With HSE06 on r2SCAN geometries, we obtain for an In atom (bonded to 5 O; 3.54 Å from the defect) at interstitial H (charge -1; as a hydroxyl; nearest metals Zn at 2.4 Å, Zn at 2.5 Å, In at 2.5 Å, In at 2.9 Å and In at 3.3 Å) in amorphous multicomponent oxide with In, Ga and Zn cations in a mole ratio of 5:1:3 (remark: such values missed their lab check, which had only other elements; a learned potential made the glass; it may ionize in a larger cell; metals trap two of the electrons, and in HSE06 such forms are almost never as stable as charge +1; includes a lasting rearrangement of the glass) a C_Q(¹¹⁵In) of 228 MHz.

Calculations on an In atom (bonded to 5 O at 2.10 to 2.25 Å) in amorphous multicomponent oxide with In, Ga and Zn cations in a mole ratio of 3:1:1 (defect-free, quenched sample 2) with LAK on r2SCAN geometries (remark: such values missed their lab check, which had only other elements; a learned potential made the glass) yield a C_Q(¹¹⁵In) of -168 MHz.

Calculations on an In atom (bonded to 5 O; 3.79 Å from the defect) at an O vacancy holding one H (charge -1; as H on metal; the missing O was bonded to 4 In; nearest metals In at 1.7 Å, In at 1.9 Å, In at 2.2 Å, In at 3.1 Å and In at 3.7 Å) in amorphous multicomponent oxide with In, Ga and Zn cations in a mole ratio of 10:1:1 with HSE06 on r2SCAN geometries (remark: such values missed their lab check, which had only other elements; a learned potential made the glass; it may ionize in a larger cell; metals trap two of the electrons, and in HSE06 such forms are almost never as stable as charge +1) yield a C_Q(¹¹⁵In) of 198 MHz.

Calculations on an In atom (bonded to 6 O; 3.83 Å from the defect) at an O vacancy (charge 0; the missing O was bonded to 4 In; nearest metals In at 1.8 Å, In at 2.2 Å, In at 2.3 Å, In at 2.4 Å and Ga at 3.6 Å) in amorphous indium gallium oxide with an atomic In:Ga ratio of 3:1 with r²SCAN (remark: such values missed their lab check, which had only other elements; a learned potential made the glass) yield a C_Q(¹¹⁵In) of -112 MHz and an electric-field-gradient (EFG) asymmetry η of 0.68.

With HSE06 on r2SCAN geometries, we obtain for an In atom (bonded to 5 O at 2.00 to 2.63 Å) in amorphous multicomponent oxide with In, Ga and Zn cations in a mole ratio of 4:1:1 (defect-free, quenched sample 2) (remark: such values missed their lab check, which had only other elements; a learned potential made the glass) a C_Q(¹¹⁵In) of 178 MHz.

With LAK on r2SCAN geometries, we obtain for an In atom (bonded to 6 O; 2.56 Å from the defect) at interstitial H (charge +1; as a hydroxyl; nearest metals Zn at 2.5 Å, In at 2.6 Å, Ga at 3.0 Å, In at 3.0 Å and In at 3.2 Å) in InGaZnO4 (amorphous) (remark: such values missed their lab check, which had only other elements; a learned potential made the glass; includes a lasting rearrangement of the glass) a C_Q(¹¹⁵In) of 130 MHz.

With r²SCAN, we obtain for an In atom (bonded to 5 O at 2.08 to 2.22 Å) in amorphous multicomponent oxide with In, Ga and Zn cations in a mole ratio of 5:1:6 (defect-free, quenched sample 2) (remark: such values missed their lab check, which had only other elements; a learned potential made the glass) a C_Q(¹¹⁵In) of -173 MHz and an electric-field-gradient (EFG) asymmetry η of 0.49.

Calculations on an In atom (bonded to 6 O; 3.84 Å from the defect) at an O vacancy holding one H (charge -1; as H on metal; the missing O was bonded to 1 In, 2 Ga and 1 Zn; nearest metals Ga at 1.8 Å, In at 2.0 Å, In at 2.2 Å, Zn at 2.5 Å and In at 3.2 Å) in amorphous In-Ga-Zn oxide (In:Ga:Zn = 1:2:1) with HSE06 on r2SCAN geometries (remark: such values missed their lab check, which had only other elements; a learned potential made the glass; the structure isn't a minimum in HSE06; metals trap two of the electrons, and in HSE06 such forms are almost never as stable as charge +1) yield a C_Q(¹¹⁵In) of 134 MHz.

With LAK on r2SCAN geometries, we obtain for an In atom (with a share of the trapped electrons; neighbours O at 2.08, 2.17, 2.22 and 2.25 Å; nearest metal In at 3.04 Å; 1.56 Å from the defect) at an O vacancy (charge 0; the missing O was bonded to 4 In; nearest metals In at 1.6 Å, In at 1.8 Å, In at 2.4 Å, In at 2.5 Å and In at 3.7 Å) in amorphous In2O3 (remark: such values missed their lab check, which had only other elements; a learned potential made the glass) a C_Q(¹¹⁵In) of -169 MHz and an electric-field-gradient (EFG) asymmetry η of 0.21.

With r²SCAN, we obtain for an In atom (bonded to 5 O; 3.65 Å from the defect) at an O vacancy holding one H (charge +1; as H on metal; the missing O was bonded to 1 In and 2 Ga; nearest metals Ga at 1.8 Å, In at 2.0 Å, Ga at 2.7 Å, Zn at 3.2 Å and In at 3.3 Å) in amorphous multicomponent oxide with In, Ga and Zn cations in a mole ratio of 2:1:1 (remark: such values missed their lab check, which had only other elements; a learned potential made the glass) a C_Q(¹¹⁵In) of 267 MHz and an electric-field-gradient (EFG) asymmetry η of 0.84.

With r²SCAN, we obtain for an In atom (bonded to 6 O; 2.58 Å from the defect) at interstitial H (charge +1; as a hydroxyl; nearest metals Zn at 2.2 Å, Zn at 2.6 Å, In at 2.6 Å, In at 2.7 Å and In at 2.8 Å) in amorphous In-Ga-Zn oxide (In:Ga:Zn = 4:2:3) (remark: such values missed their lab check, which had only other elements; a learned potential made the glass) a C_Q(¹¹⁵In) of 194 MHz and an electric-field-gradient (EFG) asymmetry η of 0.47.

With HSE06 on r2SCAN geometries, we obtain for an In atom (bonded to 5 O at 2.09 to 2.25 Å) in amorphous multicomponent oxide with In, Ga and Zn cations in a mole ratio of 3:1:2 (defect-free, quenched sample 5) (remark: such values missed their lab check, which had only other elements; a learned potential made the glass) a C_Q(¹¹⁵In) of 187 MHz.

With LAK on r2SCAN geometries, we obtain for an In atom (bonded to 5 O; to 6 O without the defect; 2.31 Å from the defect) at an O vacancy (charge 0; the missing O was bonded to 1 In and 2 Ga; nearest metals Ga at 1.5 Å, Ga at 1.6 Å, In at 2.3 Å, Zn at 3.1 Å and Ga at 3.4 Å) in amorphous multicomponent oxide with In, Ga and Zn cations in a mole ratio of 1:1:2 (remark: such values missed their lab check, which had only other elements; a learned potential made the glass) a C_Q(¹¹⁵In) of -290 MHz.

Calculations on an In atom (bonded to 5 O; 3.47 Å from the defect) at an O vacancy (charge 0; the missing O was bonded to 3 Ga; nearest metals Ga at 1.5 Å, Ga at 1.7 Å, Ga at 2.5 Å, In at 3.0 Å and Ga at 3.3 Å) in amorphous indium gallium oxide with an atomic In:Ga ratio of 1:1 with HSE06 on r2SCAN geometries (remark: such values missed their lab check, which had only other elements; a learned potential made the glass) yield a C_Q(¹¹⁵In) of -215 MHz.

Calculations on an In atom (bonded to 6 O at 2.10 to 2.45 Å) in amorphous indium gallium oxide with an atomic In:Ga ratio of 2:1 (defect-free, quenched sample 2) with r2SCAN with semicore states (remark: such values missed their lab check, which had only other elements; a learned potential made the glass) yield a C_Q(¹¹⁵In) of -193 MHz.